Simulation summary

Within GGA-PBEsol, CaBiSbO$_4$ [C2/m] (2 + 2 superlattice) (remark: doubtful) is found to have a hole mass (harmonic mean over directions) of 2.866 m_e.